Calculated properties

With ωB97M-V/SMD//B3LYP-D4, we obtain for aqueous Si(CH3)2(CH2OC(O)(C(CH3)(=CH2)))-OCH3 (before any attack on the bond shown by the dash) a Wiberg bond index of the Si–O bond to the leaving group of 0.74, an IAO charge on the central Si atom of 1.57 e, an IAO charge q(O) of the leaving atom of -0.75 e, a highest occupied orbital eigenvalue εH of -9.614 eV and a LUMO eigenvalue (state may have diffuse character) of 0.782 eV.

With ωB97M-V/SMD//B3LYP-D4, we obtain for the second transition state in the aqueous cleavage of the Si-O bond of Si(OH)3-OSi(OH)F2 (a cluster model of SiO2) by F⁻ (3 further explicit waters, etchant at 1 mol/L, associative path; at this point: Si-O breaks) a Wiberg bond index of the Si–O bond to the leaving group of 0.21, an IAO charge on the central Si atom of 1.95 e and an IAO charge q(O) of the leaving atom of -1.06 e.

Calculations on the fourth transition state in the aqueous cleavage of the Si-O bond of Si(OH)2F-OSiH3 (a cluster model of SiO2) by acid hydrolysis with H3O⁺ (4 further explicit waters, etchant at 1 mol/L, associative path; at this point: Si-O breaks) with ωB97M-V/SMD//B3LYP-D4 yield a Wiberg bond index of the Si–O bond to the leaving group of 0.19, an IAO charge on the central Si atom of 1.97 e and an IAO charge q(O) of the leaving atom of -0.87 e.

With ωB97M-V/SMD//B3LYP-D4, we obtain for the second intermediate in the aqueous cleavage of the Si-O bond of Si(OH)2F-OSiH3 (a cluster model of SiO2) by HF with H3PO4 (3 further explicit waters, etchant at 1 mol/L, its parts already together, associative path; at this point: adduct) a Wiberg bond index of the Si–O bond to the leaving group of 0.38, an IAO charge on the central Si atom of 1.98 e and an IAO charge q(O) of the leaving atom of -0.85 e.

With ωB97M-V/SMD//B3LYP-D4, we obtain for the third intermediate in the aqueous cleavage of the Si-O bond of Si(OH)3-OSiH3 (a cluster model of SiO2) by water (helped by H3PO4) (3 further explicit waters, etchant at 1 mol/L, associative path; at this point: adduct) a Wiberg bond index of the Si–O bond to the leaving group of 0.34, an IAO charge on the central Si atom of 1.88 e and an IAO charge q(O) of the leaving atom of -0.84 e.

Calculations on the first transition state (TS1) of Si–O bond cleavage by H2O, assisted by NH₃, in the Si(OH)F₂-OSiH₃ cluster model of SiO₂ in water (3 further explicit waters, etchant at 1 mol/L, associative path; at this point: Si-O forms and H transfer) with ωB97M-V/SMD//B3LYP-D4 yield a Wiberg bond index of the Si–O bond to the leaving group of 0.72, an IAO charge on the central Si atom of 2.00 e, an IAO charge q(O) of the leaving atom of -1.02 e and a Si-O WBO (bond being formed) of 0.22.

Calculations on the second intermediate in the aqueous cleavage of the Si-O bond of SiF3-OSiH3 (a cluster model of SiO2) by HF with acetic acid (3 further explicit waters, etchant at 1 mol/L, its parts already together, associative path; at this point: adduct) with ωB97M-V/SMD//B3LYP-D4 yield a Wiberg bond index of the Si–O bond to the leaving group of 0.40, an IAO charge on the central Si atom of 1.99 e and an IAO charge q(O) of the leaving atom of -0.84 e.

With ωB97M-V/SMD//B3LYP-D4, we obtain for the second intermediate in the aqueous cleavage of the Si-O bond of Si(OSiH3)2(OH)-OSiH3 (a cluster model of SiO2) by water (helped by H2PO4⁻) (3 further explicit waters, etchant at 1 mol/L, associative path; at this point: adduct) a Wiberg bond index of the Si–O bond to the leaving group of 0.49, an IAO charge on the central Si atom of 1.85 e and an IAO charge q(O) of the leaving atom of -0.98 e.

With ωB97M-V/SMD//B3LYP-D4, we obtain for the transition state in the aqueous cleavage of the Si-O bond of Si(CH3)2(OH)-OSiH3 (a cluster model of a low-k organosilicate) by H3PO4 (3 further explicit waters, etchant at 1 mol/L, direct path with no adduct; at this point: Si-O forms, Si-O breaks and 2 H transfers) a Wiberg bond index of the Si–O bond to the leaving group of 0.40, an IAO charge on the central Si atom of 1.64 e, an IAO charge q(O) of the leaving atom of -0.94 e and a Si-O WBO (bond being formed) of 0.43.

With ωB97M-V/SMD//B3LYP-D4, we obtain for the third intermediate in the aqueous cleavage of the Si-O bond of SiF3-OB(OH)3⁻ (a cluster model of borosilicate glass) by H3PO4 (3 further explicit waters, etchant at 1 mol/L, associative path; at this point: adduct) a Wiberg bond index of the Si–O bond to the leaving group of 0.46, an IAO charge on the central Si atom of 1.96 e and an IAO charge q(O) of the leaving atom of -0.73 e.

Calculations on the first transition state in the aqueous cleavage of the Si-O bond of Si(OH)2F-OH by HF (3 further explicit waters, etchant at 1 mol/L, associative path; at this point: Si-F forms and 2 H transfers) with ωB97M-V/SMD//B3LYP-D4 yield a Wiberg bond index of the Si–O bond to the leaving group of 0.71, an IAO charge on the central Si atom of 1.98 e, an IAO charge q(O) of the leaving atom of -0.89 e and a Si-F WBO (bond being formed) of 0.18.

Calculations on the second transition state in the aqueous cleavage of the Si-O bond of Si(CH2Cl)(OH)2-OSiH3 (a cluster model of a low-k film or a silane's monolayer) by acid hydrolysis with H3O⁺ (3 further explicit waters, etchant at 1 mol/L, associative path; at this point: Si-O breaks and H transfer) with ωB97M-V/SMD//B3LYP-D4 yield a Wiberg bond index of the Si–O bond to the leaving group of 0.33, an IAO charge on the central Si atom of 1.80 e and an IAO charge q(O) of the leaving atom of -0.84 e.